DFT-HSE06 gives an O atom occupying a P lattice site adjacent to a Ga vacancy defect in zinc-blende gallium(III) phosphide (charge -1, spin 1/2, about C1 symmetry, nucleus: P with 3 Ga at 2.32 to 2.36 Å, 3.44 Å from the atom with the most spin) (remark: the isotropic part lacks core polarization) a principal ³¹P hyperfine value (smallest in size) of 357 MHz, a principal ³¹P hyperfine value (middle in size) of 361 MHz and a principal ³¹P hyperfine value (largest in size) of 631 MHz.
DFT-HSE06 predicts that a La atom occupying a Hf lattice site adjacent to a P atom occupying a Si lattice site in hafnon (hafnium orthosilicate) (charge +1, spin 1/2, about C2v symmetry, nucleus: P with 4 O at 1.53 to 1.54 Å, part of the defect, 5.31 Å from the atom with the most spin) (remark: the isotropic part lacks core polarization) has a principal ³¹P hyperfine value (smallest in size) of -0.09 MHz, a principal ³¹P hyperfine value (middle in size) of 0.24 MHz and a principal ³¹P hyperfine value (largest in size) of -0.48 MHz.